Calculated properties

HSE06 predicts that an O vacancy near the interface of SiO2 on polar 4H-SiC surfaces (5.0 Å into a-SiO2 from interface 1 (a-SiO2 on Si-face (0001) 4H-SiC), 2 Si neighbors) (remark: one site in one model) has a net spin moment, q = +2 of 0.00 μ_B and a shortest Si–Si internuclear distance across the vacancy with defect charge q = +2 of 5.15 angstrom.